formula  space group  case  functional  DOS within ~0.2 eV of EF [states/eV per atom]
Zr-Cd compound ZrCd  P4/nmm  (101) face, 8.7 Å film  GGA-PBEsol  1.017
Ta-Ni-Ga compound TaNiGa  -  (110) surface slab, about 12 Å thick, with Al for the outermost Ga  HSE  0.387
Ni-Cu compound Ni3Cu7  C2/m  -  HSE  0.280
Pt5PdGe2Si(010) slab  Amm2  22.8 Å film  r²SCAN  0.239
Y-Sc compound Y3Sc7  C2/m  (110) face, 9.0 Å film  HSE  1.357
Y-Sc-Pd compound YScPd  Pnma  (001) face, 12.5 Å film  r²SCAN  1.156
BaSnCuSe3  -  (001) film, about 9 Å thick (on the ordered crystal's own axes)  GGA-PBEsol  0.584
Ca2Pd6Ga  C2/m  (001) surface, 11.7 Å film  r²SCAN  0.330